First-principles data

Compound	Space group	Method	Electron effective mass along b [mₑ]	Electron effective mass at 3° from the a axis [mₑ]
Sr2Cu(PO4)2	C2/m, monoclinic	r²SCAN	6.2	14